Simulation summary

Calculations on MgAuSb (space group F-43m) with r2SCAN yield a volumetric mass density of 8.38 g/cm^3, an energy above the lowest-energy combination of other phases of -75 meV atom⁻¹, a cohesive energy of 3.04 eV atom⁻¹ and a DOS at the Fermi level of 0.13 per eV per atom.
Calculations on V2O3 (space group C2/m) with r2SCAN+U yield a volumetric mass density of 3.67 g/cm^3 and an energy above the lowest-energy combination of other phases of 160 meV atom⁻¹. In the lab, V2O3 (corundum, R-3c) shows a density of 4.87 g/cm³ (given as specific gravity).